Simulation summary

At the LAK level, γ-CuTi-type TiAg (+1.6% strain along the [110] axis, no transverse cell relaxation) (remark: doubtful) shows a mean Fermi velocity of 4.558 10⁵ m/s.
According to PBEsol, WCo₂Pt (space group P4/mmm, #123) has a mean Fermi velocity of 2.210 10⁵ m/s, a shear modulus (Hill average) of 153.1 GPa, a Young's modulus (Hill average) of 394.5 GPa, an elastic constant C11 of 490.7 GPa, an elastic constant C12 of 223.5 GPa and an elastic constant C13 of 237.3 GPa.
At the LDA (VWN) level, AuCu3-type GdSn₃ (remark: not the ground state; doubtful) shows a mean Fermi velocity of 4.994 10⁵ m/s.
At the r2SCAN level, TiRh (space group P4/mmm) (-3% uniaxial strain along [001]) shows a mean Fermi velocity of 3.438 10⁵ m/s and a uniaxial stress, positive in tension of -2.764 GPa.
At the HSE06 level, Ni₂CuIn (space group P4/mmm, #123) (remark: doubtful) shows a mean Fermi velocity of 6.686 10⁵ m/s.
According to PBEsol, VAu (space group Pm-3m) has a mean Fermi velocity of 4.068 10⁵ m/s, a spin polarisation near the Fermi level of 15.78 % and a largest spin moment on one atom of 1.905 μB.
According to AM05, L12 Ni₃Al has a mean Fermi velocity of 2.036 10⁵ m/s.
At the r²SCAN+rVV10 level, TiSiC₂ (space group Pmm2, #25) (remark: doubtful) shows a mean Fermi velocity of 5.137 10⁵ m/s.